Relaxed structures from a DFT study of these cases:
- the reaction Al(OiPr)* + F* + iPrOH(g) → Al(OiPr)2* + HF(g) at the added Al atom (originally bonded to 5 F) on α-AlF3(01-12) with one added AlF3 unit
- the reaction Al(OiPr)2* + F* → AlF(OiPr)2(g) at the added Al atom (originally bonded to 5 F) on α-AlF3(01-12) with one added AlF3 unit
- the reaction Al* + 3 F* → AlF3(g) at the added Al atom (originally bonded to 5 F) on α-AlF3(01-12) with one added AlF3 unit
- the reaction Al* + 3 F* + 2 iPrOH(g) → AlF(OiPr)2(g) + 2 HF(g) at the added Al atom (originally bonded to 5 F) on α-AlF3(01-12) with one added AlF3 unit
- the etch reaction AlF3(s) + 2 iPrOH(g) → AlF(OiPr)2(g) + 2 HF(g) of bulk AlF3 (R-3c)
- the added Al atom (originally bonded to 5 F) carrying 1 OiPr (the surface has 1 F fewer) on α-AlF3(01-12) with one added AlF3 unit
- the added Al atom (originally bonded to 5 F) carrying 2 OiPr (the surface has 2 F fewer) on α-AlF3(01-12) with one added AlF3 unit

They can include metastable forms and reference structures, such as a clean host or a free molecule. Learned potentials proposed many of the starting structures, and made any amorphous part.

A slab (Al49C6F145H14O2), relaxed in r2SCAN+rVV10 with the first 56 atoms held:
216
Lattice="13.872 0 0 0.5614 13.8607 0 0 0 32.5" pbc="T T F"
F 6.68 0.451 6
F 13.616 0.451 6.001
F 3.353 3.916 6
F 10.285 3.914 6.001
F 6.958 7.379 6.001
F 13.898 7.383 6
F 3.633 10.847 6
F 10.57 10.849 6.001
F 1.965 0.369 7.363
F 8.901 0.369 7.363
F 3.991 1.794 7.396
F 10.927 1.794 7.397
F 5.574 3.834 7.363
F 12.509 3.834 7.362
F 0.663 5.26 7.395
F 7.6 5.259 7.396
F 2.246 7.3 7.363
F 9.181 7.299 7.362
F 4.272 8.725 7.396
F 11.207 8.725 7.395
F 5.854 10.765 7.363
F 12.791 10.765 7.363
F 0.944 12.19 7.396
F 7.88 12.19 7.396
Al 0.153 0.141 7.579
Al 7.089 0.141 7.579
Al 3.762 3.606 7.579
Al 10.697 3.606 7.58
Al 0.434 7.072 7.579
Al 7.37 7.071 7.579
Al 4.042 10.536 7.579
Al 10.978 10.537 7.579
Al 3.605 0.18 7.966
Al 10.541 0.18 7.967
Al 0.277 3.646 7.966
Al 7.214 3.645 7.967
Al 3.886 7.111 7.966
Al 10.822 7.111 7.965
Al 0.559 10.576 7.966
Al 7.494 10.576 7.966
F 6.93 1.913 8.076
F 13.866 1.913 8.076
F 2.002 3.298 8.083
F 8.938 3.297 8.086
F 3.603 5.378 8.076
F 10.539 5.378 8.075
F 5.611 6.763 8.085
F 12.546 6.763 8.082
F 7.211 8.843 8.075
F 14.147 8.843 8.077
F 2.283 10.227 8.084
F 9.219 10.228 8.083
F 3.883 12.308 8.076
F 10.819 12.308 8.077
F 5.891 13.693 8.084
F 12.827 13.693 8.084
F 11.058 3.351 9.428
F 0.812 6.837 9.407
F 7.745 6.806 9.425
F 4.418 10.249 9.417
F 11.35 10.276 9.43
F 8.043 13.734 9.423
F 4.107 3.353 9.465
F 1.08 13.778 9.454
F 3.292 0.618 9.601
F 10.246 0.606 9.622
F 13.859 4.015 9.615
F 6.931 4.065 9.623
F 3.563 7.52 9.615
F 10.496 7.543 9.61
F 7.18 10.998 9.617
F 14.115 10.953 9.622
F 5.475 0.591 10.842
F 4.566 12.383 10.826
F 12.403 0.616 10.929
F 7.637 2.015 10.902
F 9.07 4.085 10.942
F 4.269 5.463 10.923
F 11.2 5.499 10.885
F 5.724 7.519 10.863
F 12.653 7.586 10.883
F 0.948 8.937 10.95
F 7.872 8.948 10.894
F 2.404 10.969 10.888
F 9.339 11.004 10.891
F 11.498 12.418 10.895
F 2.13 4.057 11
Al 7.22 0.278 11.14
F 0.677 2.019 11.07
Al 10.816 3.751 11.148
Al 0.534 7.214 11.126
Al 7.471 7.205 11.139
Al 4.156 10.656 11.13
Al 11.093 10.683 11.147
Al 0.283 0.253 11.213
Al 3.893 3.719 11.232
Al 3.758 0.252 11.301
Al 4.009 7.192 11.345
Al 10.942 7.231 11.342
Al 10.689 0.291 11.365
Al 7.354 3.742 11.371
Al 0.391 3.775 11.351
Al 0.688 10.664 11.375
Al 7.625 10.678 11.355
F 13.95 5.543 11.462
F 3.508 1.996 11.636
F 10.414 2.055 11.626
F 5.628 3.376 11.597
F 12.517 3.411 11.579
F 7.09 5.507 11.624
F 2.25 6.867 11.601
F 9.188 6.895 11.612
F 3.769 8.961 11.609
F 10.677 8.99 11.618
F 5.872 10.349 11.618
F 12.801 10.337 11.631
F 7.381 12.442 11.621
F 14.299 12.399 11.571
F 2.583 13.759 11.576
F 9.493 13.813 11.619
F 6.893 0.743 12.887
F 10.612 4.228 12.911
F 14.095 7.532 12.91
F 7.142 7.669 12.879
F 3.845 11.125 12.875
F 10.788 11.156 12.89
F 13.875 0.487 12.958
F 3.736 4.135 12.979
F 4.802 13.738 12.982
F 11.061 0.021 13.088
F 7.715 3.485 13.11
F 0.584 3.882 13.093
F 4.414 6.955 13.058
F 11.312 6.967 13.066
F 1.062 10.424 13.114
F 8.005 10.406 13.084
F 2.196 0.618 14.182
F 4.362 2.039 14.284
F 2.351 7.547 14.342
F 9.052 0.642 14.421
F 11.218 2.181 14.401
F 9.281 7.612 14.401
F 4.518 9.055 14.433
F 11.446 9.101 14.418
F 5.983 11.02 14.432
F 8.136 12.543 14.428
Al 7.312 0.421 14.532
F 7.855 5.62 14.453
Al 7.539 7.351 14.527
Al 4.241 10.792 14.522
Al 11.183 10.843 14.543
F 12.93 11.039 14.491
F 13.872 2.141 14.635
Al 10.904 3.902 14.58
F 5.742 4.089 14.607
Al 0.624 7.332 14.577
F 1.261 12.513 14.589
Al 0.441 0.416 14.713
Al 3.906 0.356 14.711
F 2.235 3.256 14.677
Al 3.988 3.769 14.766
Al 10.843 0.421 14.914
Al 0.537 3.798 14.927
F 12.625 4.203 14.908
F 0.912 5.605 14.922
Al 4.104 7.287 14.873
Al 11.032 7.366 14.889
Al 7.751 10.793 14.92
Al 7.494 3.863 14.961
F 3.736 5.527 15.041
Al 0.826 10.795 14.982
F 5.67 0.077 15.127
F 9.29 3.529 15.103
F 10.676 5.576 15.103
F 5.916 7.008 15.115
F 12.828 7.046 15.08
F 7.418 8.994 15.148
F 2.638 10.468 15.143
F 9.551 10.502 15.114
F 4.131 12.467 15.113
F 12.601 0.085 15.151
F 7.187 2.048 15.188
F 0.516 8.972 15.154
F 11.046 12.481 15.154
F 1.071 0.838 16.346
F 3.471 0.868 16.339
F 10.506 0.877 16.486
O 3.71 3.36 16.534
F 3.77 7.676 16.465
F 10.768 7.748 16.491
F 7.455 11.213 16.504
F 7.378 4.287 16.573
F 0.526 11.082 16.592
O 0.913 3.466 16.681
Al 2.296 2.19 16.931
H 12.095 2.915 17.042
H 12.842 5.45 17.042
H 5.212 4.654 17.082
C 4.502 4.009 17.601
H 5.878 2.356 17.696
H 0.536 5.855 17.786
H 13.094 1.755 17.912
C 12.764 2.793 17.898
C 13.934 3.751 17.852
C 13.531 5.209 17.853
H 3.062 5.592 17.855
C 5.27 2.959 18.371
C 3.595 4.86 18.462
F 2.263 1.906 18.559
H 0.702 3.56 18.714
H 12.173 2.973 18.797
H 13.018 5.44 18.787
H 4.595 2.31 18.931
H 2.889 4.241 19.019
H 5.948 3.451 19.069
H 4.202 5.41 19.183

A slab (Al49C6F145H14O2), relaxed in r2SCAN+rVV10 with the first 56 atoms held:
216
Lattice="13.872 0 0 0.5614 13.8607 0 0 0 32.5" pbc="T T F"
F 6.68 0.451 6
F 13.616 0.451 6.001
F 3.353 3.916 6
F 10.285 3.914 6.001
F 6.958 7.379 6.001
F 13.898 7.383 6
F 3.633 10.847 6
F 10.57 10.849 6.001
F 1.965 0.369 7.363
F 8.901 0.369 7.363
F 3.991 1.794 7.396
F 10.927 1.794 7.397
F 5.574 3.834 7.363
F 12.509 3.834 7.362
F 0.663 5.26 7.395
F 7.6 5.259 7.396
F 2.246 7.3 7.363
F 9.181 7.299 7.362
F 4.272 8.725 7.396
F 11.207 8.725 7.395
F 5.854 10.765 7.363
F 12.791 10.765 7.363
F 0.944 12.19 7.396
F 7.88 12.19 7.396
Al 0.153 0.141 7.579
Al 7.089 0.141 7.579
Al 3.762 3.606 7.579
Al 10.697 3.606 7.58
Al 0.434 7.072 7.579
Al 7.37 7.071 7.579
Al 4.042 10.536 7.579
Al 10.978 10.537 7.579
Al 3.605 0.18 7.966
Al 10.541 0.18 7.967
Al 0.277 3.646 7.966
Al 7.214 3.645 7.967
Al 3.886 7.111 7.966
Al 10.822 7.111 7.965
Al 0.559 10.576 7.966
Al 7.494 10.576 7.966
F 6.93 1.913 8.076
F 13.866 1.913 8.076
F 2.002 3.298 8.083
F 8.938 3.297 8.086
F 3.603 5.378 8.076
F 10.539 5.378 8.075
F 5.611 6.763 8.085
F 12.546 6.763 8.082
F 7.211 8.843 8.075
F 14.147 8.843 8.077
F 2.283 10.227 8.084
F 9.219 10.228 8.083
F 3.883 12.308 8.076
F 10.819 12.308 8.077
F 5.891 13.693 8.084
F 12.827 13.693 8.084
F 11.06 3.35 9.426
F 0.812 6.84 9.408
F 7.745 6.806 9.425
F 4.416 10.251 9.418
F 11.349 10.276 9.43
F 8.042 13.734 9.423
F 4.108 3.354 9.466
F 1.08 13.779 9.453
F 3.293 0.616 9.602
F 10.244 0.607 9.621
F 13.856 4.015 9.613
F 6.929 4.066 9.621
F 3.564 7.518 9.616
F 10.497 7.543 9.611
F 14.115 10.95 9.622
F 7.18 10.998 9.617
F 5.472 0.591 10.843
F 4.566 12.384 10.832
F 12.402 0.617 10.926
F 7.635 2.014 10.899
F 9.07 4.083 10.937
F 4.269 5.463 10.928
F 11.202 5.5 10.883
F 5.724 7.519 10.865
F 12.654 7.589 10.884
F 7.872 8.948 10.893
F 2.403 10.97 10.89
F 9.338 11.003 10.892
F 11.496 12.418 10.893
F 2.131 4.058 10.995
F 0.948 8.937 10.956
Al 7.217 0.278 11.14
F 0.676 2.02 11.072
Al 10.817 3.751 11.145
Al 0.534 7.214 11.128
Al 7.471 7.205 11.139
Al 4.155 10.657 11.133
Al 11.092 10.682 11.148
Al 0.281 0.252 11.212
Al 3.893 3.72 11.235
Al 3.756 0.253 11.307
Al 0.393 3.777 11.345
Al 4.008 7.193 11.348
Al 10.943 7.231 11.345
Al 10.688 0.291 11.362
Al 7.353 3.742 11.368
Al 0.687 10.664 11.377
Al 7.624 10.678 11.356
F 13.948 5.543 11.456
F 3.505 1.997 11.637
F 10.415 2.056 11.625
F 5.627 3.376 11.596
F 12.519 3.413 11.582
F 7.091 5.507 11.622
F 2.249 6.867 11.602
F 9.189 6.895 11.613
F 3.767 8.961 11.609
F 10.677 8.989 11.619
F 5.872 10.348 11.617
F 12.8 10.337 11.631
F 7.38 12.442 11.62
F 14.296 12.398 11.566
F 2.581 13.759 11.576
F 9.491 13.815 11.617
F 6.886 0.743 12.885
F 10.611 4.233 12.904
F 14.091 7.526 12.914
F 7.143 7.67 12.878
F 3.844 11.125 12.878
F 10.787 11.154 12.891
F 13.87 0.476 12.957
F 3.738 4.132 12.985
F 4.795 13.744 12.991
F 11.06 0.017 13.083
F 7.71 3.484 13.106
F 0.602 3.894 13.084
F 4.412 6.958 13.061
F 11.317 6.967 13.07
F 1.06 10.432 13.116
F 8.002 10.407 13.084
F 2.188 0.619 14.185
F 4.363 2.043 14.293
F 2.349 7.548 14.347
F 9.046 0.638 14.404
F 11.223 2.179 14.391
F 7.853 5.619 14.439
F 9.283 7.609 14.402
F 4.514 9.058 14.439
F 11.447 9.099 14.425
F 5.979 11.022 14.435
F 8.128 12.543 14.43
Al 7.305 0.42 14.531
Al 7.541 7.35 14.527
Al 4.237 10.796 14.528
Al 11.18 10.841 14.544
F 12.927 11.043 14.489
F 13.871 2.147 14.607
Al 10.908 3.901 14.569
F 5.745 4.085 14.628
Al 0.621 7.333 14.582
F 1.254 12.518 14.606
Al 0.435 0.422 14.715
Al 3.895 0.363 14.725
F 2.237 3.255 14.686
Al 3.987 3.77 14.778
Al 10.833 0.421 14.904
Al 0.542 3.801 14.906
F 12.626 4.199 14.891
F 0.908 5.608 14.928
Al 4.104 7.288 14.88
Al 11.032 7.362 14.897
Al 7.747 10.793 14.922
Al 7.504 3.862 14.954
F 3.74 5.529 15.043
Al 0.821 10.798 14.986
F 5.664 0.083 15.136
F 9.296 3.518 15.079
F 10.677 5.57 15.104
F 5.918 7.008 15.116
F 12.829 7.04 15.1
F 0.511 8.975 15.15
F 7.419 8.993 15.147
F 2.633 10.473 15.146
F 9.548 10.503 15.114
F 4.127 12.47 15.12
F 12.593 0.094 15.152
F 7.191 2.048 15.185
F 11.042 12.482 15.151
F 1.05 0.868 16.348
F 3.446 0.88 16.347
F 10.484 0.886 16.471
O 3.688 3.374 16.548
F 3.773 7.677 16.471
F 10.758 7.745 16.496
F 7.452 11.212 16.506
F 7.435 4.291 16.568
F 0.514 11.073 16.597
O 0.877 3.497 16.667
Al 2.261 2.223 16.95
H 5.361 4.464 17.036
H 12.466 2.114 17.12
H 13.06 4.554 17.166
H 5.84 2.069 17.445
C 4.637 3.856 17.578
C 13.702 3.821 17.666
C 12.9 2.584 18.003
H 3.401 5.548 18.074
C 5.357 2.684 18.205
H 13.524 1.849 18.513
F 2.243 1.932 18.576
C 3.923 4.733 18.577
H 1.043 5.345 18.597
H 12.079 2.853 18.669
H 4.67 2.064 18.784
H 6.136 3.059 18.869
C 0.431 4.488 18.879
H 3.225 4.154 19.18
H 4.663 5.176 19.246
H 1.034 3.786 19.452
H 13.492 4.846 19.515

A slab (Al49C6F145H14O2), relaxed in r2SCAN+rVV10 with the first 56 atoms held:
216
Lattice="13.872 0 0 0.5614 13.8607 0 0 0 32.5" pbc="T T F"
F 6.68 0.451 6
F 13.616 0.451 6.001
F 3.353 3.916 6
F 10.285 3.914 6.001
F 6.958 7.379 6.001
F 13.898 7.383 6
F 3.633 10.847 6
F 10.57 10.849 6.001
F 1.965 0.369 7.363
F 8.901 0.369 7.363
F 3.991 1.794 7.396
F 10.927 1.794 7.397
F 5.574 3.834 7.363
F 12.509 3.834 7.362
F 0.663 5.26 7.395
F 7.6 5.259 7.396
F 2.246 7.3 7.363
F 9.181 7.299 7.362
F 4.272 8.725 7.396
F 11.207 8.725 7.395
F 5.854 10.765 7.363
F 12.791 10.765 7.363
F 0.944 12.19 7.396
F 7.88 12.19 7.396
Al 0.153 0.141 7.579
Al 7.089 0.141 7.579
Al 3.762 3.606 7.579
Al 10.697 3.606 7.58
Al 0.434 7.072 7.579
Al 7.37 7.071 7.579
Al 4.042 10.536 7.579
Al 10.978 10.537 7.579
Al 3.605 0.18 7.966
Al 10.541 0.18 7.967
Al 0.277 3.646 7.966
Al 7.214 3.645 7.967
Al 3.886 7.111 7.966
Al 10.822 7.111 7.965
Al 0.559 10.576 7.966
Al 7.494 10.576 7.966
F 6.93 1.913 8.076
F 13.866 1.913 8.076
F 2.002 3.298 8.083
F 8.938 3.297 8.086
F 3.603 5.378 8.076
F 10.539 5.378 8.075
F 5.611 6.763 8.085
F 12.546 6.763 8.082
F 7.211 8.843 8.075
F 14.147 8.843 8.077
F 2.283 10.227 8.084
F 9.219 10.228 8.083
F 3.883 12.308 8.076
F 10.819 12.308 8.077
F 5.891 13.693 8.084
F 12.827 13.693 8.084
F 11.061 3.35 9.426
F 0.812 6.839 9.408
F 7.745 6.806 9.425
F 4.416 10.251 9.418
F 11.349 10.276 9.43
F 8.042 13.735 9.423
F 4.108 3.354 9.466
F 1.08 13.779 9.453
F 3.293 0.616 9.602
F 10.244 0.607 9.621
F 13.856 4.015 9.613
F 6.929 4.066 9.621
F 3.564 7.518 9.616
F 10.497 7.543 9.611
F 14.115 10.95 9.622
F 7.18 10.998 9.617
F 5.472 0.591 10.843
F 4.565 12.384 10.832
F 12.402 0.617 10.926
F 7.634 2.015 10.899
F 9.07 4.083 10.937
F 4.268 5.464 10.928
F 11.202 5.5 10.882
F 5.724 7.52 10.865
F 12.654 7.588 10.884
F 7.872 8.948 10.893
F 2.403 10.97 10.89
F 9.338 11.003 10.892
F 11.495 12.418 10.893
F 2.13 4.058 10.994
F 0.948 8.937 10.956
Al 7.217 0.279 11.14
F 0.676 2.02 11.071
Al 10.817 3.751 11.145
Al 0.534 7.214 11.128
Al 7.471 7.205 11.139
Al 4.154 10.657 11.133
Al 11.092 10.683 11.148
Al 0.28 0.252 11.213
Al 3.893 3.72 11.235
Al 3.756 0.253 11.307
Al 0.393 3.777 11.345
Al 4.008 7.193 11.348
Al 10.943 7.231 11.345
Al 10.688 0.292 11.362
Al 7.353 3.742 11.368
Al 0.687 10.664 11.377
Al 7.624 10.678 11.356
F 13.948 5.543 11.456
F 3.505 1.997 11.637
F 10.415 2.056 11.625
F 5.627 3.377 11.597
F 12.519 3.413 11.583
F 7.09 5.507 11.622
F 2.249 6.867 11.602
F 9.189 6.895 11.613
F 3.767 8.961 11.609
F 10.677 8.99 11.619
F 5.871 10.348 11.617
F 12.8 10.337 11.631
F 7.38 12.442 11.62
F 14.295 12.398 11.566
F 2.581 13.759 11.576
F 9.491 13.815 11.617
F 6.886 0.743 12.885
F 10.61 4.234 12.904
F 14.09 7.526 12.914
F 7.143 7.671 12.878
F 3.844 11.125 12.878
F 10.787 11.154 12.891
F 13.87 0.477 12.957
F 3.736 4.133 12.984
F 4.795 13.745 12.991
F 11.06 0.017 13.083
F 7.71 3.484 13.106
F 0.603 3.893 13.084
F 4.412 6.959 13.061
F 11.316 6.967 13.07
F 1.06 10.432 13.116
F 8.002 10.407 13.084
F 2.188 0.619 14.184
F 4.363 2.043 14.293
F 2.348 7.548 14.347
F 9.045 0.639 14.405
F 11.222 2.18 14.391
F 7.853 5.619 14.439
F 9.282 7.609 14.402
F 4.514 9.058 14.439
F 11.447 9.099 14.425
F 5.979 11.022 14.435
F 8.128 12.543 14.429
Al 7.305 0.421 14.531
Al 7.54 7.351 14.527
Al 4.237 10.796 14.528
Al 11.18 10.841 14.544
F 12.927 11.043 14.488
F 13.87 2.147 14.607
Al 10.907 3.901 14.569
F 5.745 4.086 14.627
Al 0.621 7.333 14.582
F 1.254 12.518 14.606
Al 0.435 0.422 14.715
Al 3.895 0.364 14.725
F 2.236 3.253 14.688
Al 3.987 3.771 14.777
Al 10.833 0.421 14.904
Al 0.541 3.801 14.906
F 12.626 4.2 14.889
F 0.908 5.608 14.927
Al 4.104 7.289 14.879
Al 11.032 7.363 14.898
Al 7.747 10.793 14.922
Al 7.504 3.863 14.954
F 3.739 5.529 15.042
Al 0.821 10.798 14.986
F 5.664 0.083 15.136
F 9.296 3.518 15.079
F 10.677 5.57 15.105
F 5.918 7.008 15.116
F 12.829 7.04 15.1
F 0.511 8.975 15.149
F 7.418 8.994 15.147
F 2.633 10.473 15.147
F 9.548 10.504 15.114
F 4.127 12.471 15.12
F 12.593 0.094 15.152
F 7.19 2.049 15.185
F 11.042 12.483 15.151
F 1.051 0.868 16.348
F 3.447 0.882 16.347
F 10.484 0.886 16.471
O 3.689 3.376 16.547
F 3.773 7.677 16.471
F 10.758 7.746 16.497
F 7.452 11.212 16.506
F 7.434 4.291 16.568
F 0.514 11.073 16.597
O 0.875 3.497 16.668
Al 2.262 2.225 16.949
H 5.356 4.474 17.035
H 12.478 2.092 17.132
H 13.048 4.538 17.165
H 5.844 2.085 17.457
C 4.633 3.867 17.577
C 13.699 3.814 17.667
C 12.91 2.571 18.011
H 3.385 5.553 18.061
C 5.355 2.7 18.213
H 13.542 1.844 18.524
F 2.245 1.936 18.576
C 3.912 4.745 18.57
H 1.024 5.356 18.589
H 12.087 2.835 18.678
H 4.668 2.08 18.791
H 6.13 3.081 18.878
C 0.424 4.493 18.876
H 3.217 4.166 19.176
H 4.648 5.199 19.237
H 1.037 3.8 19.449
H 13.482 4.843 19.513

A slab (Al49C6F145H14O2), relaxed in r2SCAN+rVV10 with the first 56 atoms held:
216
Lattice="13.872 0 0 0.5614 13.8607 0 0 0 32.5" pbc="T T F"
F 6.68 0.451 6
F 13.616 0.451 6.001
F 3.353 3.916 6
F 10.285 3.914 6.001
F 6.958 7.379 6.001
F 13.898 7.383 6
F 3.633 10.847 6
F 10.57 10.849 6.001
F 1.965 0.369 7.363
F 8.901 0.369 7.363
F 3.991 1.794 7.396
F 10.927 1.794 7.397
F 5.574 3.834 7.363
F 12.509 3.834 7.362
F 0.663 5.26 7.395
F 7.6 5.259 7.396
F 2.246 7.3 7.363
F 9.181 7.299 7.362
F 4.272 8.725 7.396
F 11.207 8.725 7.395
F 5.854 10.765 7.363
F 12.791 10.765 7.363
F 0.944 12.19 7.396
F 7.88 12.19 7.396
Al 0.153 0.141 7.579
Al 7.089 0.141 7.579
Al 3.762 3.606 7.579
Al 10.697 3.606 7.58
Al 0.434 7.072 7.579
Al 7.37 7.071 7.579
Al 4.042 10.536 7.579
Al 10.978 10.537 7.579
Al 3.605 0.18 7.966
Al 10.541 0.18 7.967
Al 0.277 3.646 7.966
Al 7.214 3.645 7.967
Al 3.886 7.111 7.966
Al 10.822 7.111 7.965
Al 0.559 10.576 7.966
Al 7.494 10.576 7.966
F 6.93 1.913 8.076
F 13.866 1.913 8.076
F 2.002 3.298 8.083
F 8.938 3.297 8.086
F 3.603 5.378 8.076
F 10.539 5.378 8.075
F 5.611 6.763 8.085
F 12.546 6.763 8.082
F 7.211 8.843 8.075
F 14.147 8.843 8.077
F 2.283 10.227 8.084
F 9.219 10.228 8.083
F 3.883 12.308 8.076
F 10.819 12.308 8.077
F 5.891 13.693 8.084
F 12.827 13.693 8.084
F 11.059 3.349 9.426
F 0.811 6.835 9.407
F 7.745 6.806 9.424
F 4.419 10.25 9.416
F 11.349 10.275 9.429
F 8.043 13.735 9.424
F 4.1 3.358 9.478
F 1.083 13.776 9.45
F 3.293 0.621 9.602
F 10.244 0.607 9.621
F 13.871 4.015 9.617
F 6.934 4.066 9.622
F 3.562 7.518 9.615
F 10.493 7.544 9.609
F 7.18 10.998 9.617
F 14.112 10.954 9.621
F 5.475 0.593 10.843
F 4.568 12.386 10.826
F 12.404 0.613 10.921
F 7.641 2.015 10.904
F 9.072 4.083 10.949
F 4.268 5.461 10.934
F 11.2 5.499 10.878
F 5.722 7.52 10.862
F 12.651 7.585 10.878
F 0.945 8.936 10.944
F 7.87 8.948 10.893
F 2.403 10.967 10.882
F 9.338 11.003 10.891
F 11.497 12.417 10.891
F 2.134 4.06 11.03
Al 7.22 0.279 11.14
F 0.681 2.019 11.069
Al 10.82 3.75 11.145
Al 0.531 7.213 11.124
Al 7.468 7.205 11.138
Al 4.155 10.658 11.128
Al 11.093 10.682 11.146
Al 0.283 0.252 11.207
Al 3.759 0.255 11.303
Al 3.897 3.72 11.259
Al 4.006 7.192 11.343
Al 10.939 7.23 11.34
Al 10.69 0.29 11.361
Al 7.353 3.743 11.37
Al 0.395 3.775 11.357
Al 0.688 10.662 11.372
Al 7.624 10.678 11.355
F 13.948 5.541 11.464
F 3.508 1.995 11.649
F 10.417 2.054 11.625
F 5.632 3.37 11.594
F 12.521 3.406 11.573
F 7.088 5.507 11.622
F 2.247 6.869 11.598
F 9.186 6.895 11.611
F 3.768 8.961 11.607
F 10.677 8.989 11.616
F 12.8 10.337 11.63
F 5.871 10.35 11.617
F 7.381 12.442 11.621
F 14.302 12.397 11.57
F 2.584 13.758 11.576
F 9.493 13.813 11.618
F 13.869 0.488 12.949
F 6.893 0.743 12.888
F 10.629 4.232 12.904
F 14.083 7.532 12.906
F 7.139 7.67 12.877
F 3.841 11.138 12.866
F 10.788 11.154 12.89
F 3.772 4.124 13.017
F 4.804 13.753 12.988
F 11.06 0.014 13.082
F 7.693 3.491 13.115
F 0.581 3.884 13.102
F 4.415 6.943 13.053
F 11.308 6.965 13.063
F 1.062 10.414 13.109
F 8.004 10.405 13.084
F 2.193 0.624 14.183
F 4.361 2.048 14.344
F 2.342 7.537 14.305
F 9.053 0.637 14.417
F 11.238 2.174 14.385
F 9.276 7.607 14.403
F 4.522 9.059 14.378
F 11.441 9.096 14.42
F 5.983 11.022 14.435
F 8.136 12.541 14.426
Al 7.312 0.418 14.534
F 7.842 5.622 14.454
Al 7.533 7.354 14.527
Al 4.241 10.791 14.511
Al 11.183 10.839 14.542
F 12.931 11.03 14.488
F 13.886 2.136 14.63
Al 10.918 3.895 14.57
Al 0.62 7.327 14.571
F 1.262 12.504 14.567
Al 0.435 0.404 14.697
Al 3.903 0.354 14.719
F 2.243 3.28 14.701
F 5.747 4.092 14.697
Al 3.993 3.778 14.846
Al 10.843 0.419 14.906
Al 0.538 3.797 14.936
F 12.629 4.197 14.923
F 0.908 5.605 14.936
Al 4.093 7.301 14.854
Al 11.027 7.359 14.887
Al 7.751 10.794 14.92
Al 7.513 3.859 14.964
Al 0.83 10.788 14.974
F 5.67 0.074 15.132
F 12.599 0.075 15.138
F 9.304 3.506 15.06
F 3.727 5.54 15.064
F 10.675 5.566 15.097
F 5.905 7.023 15.114
F 12.824 7.042 15.075
F 2.642 10.46 15.134
F 9.551 10.502 15.114
F 4.127 12.463 15.104
F 7.194 2.044 15.189
F 0.521 8.965 15.156
F 7.418 8.995 15.15
F 11.048 12.479 15.153
F 1.038 0.802 16.342
F 3.442 0.831 16.35
F 3.731 7.769 16.418
F 10.512 0.887 16.475
F 10.766 7.736 16.491
F 7.457 11.216 16.504
O 3.655 3.335 16.617
F 7.488 4.275 16.582
F 0.534 11.085 16.583
O 0.889 3.44 16.691
Al 2.241 2.135 16.936
H 12.072 2.952 17.098
H 5.595 5.263 17.108
H 12.872 5.472 17.06
H 6.158 2.671 17.508
H 4.001 5.838 17.656
C 4.809 5.135 17.848
H 0.587 5.85 17.775
C 12.75 2.825 17.946
C 4.31 3.714 17.897
C 13.938 3.758 17.873
C 13.568 5.225 17.862
H 13.062 1.781 17.965
C 5.359 2.682 18.247
H 4.917 1.69 18.335
F 2.191 1.817 18.558
H 3.51 3.66 18.639
H 0.717 3.563 18.726
H 5.245 5.379 18.819
H 13.075 5.478 18.801
H 12.176 3.024 18.852
H 5.807 2.937 19.209
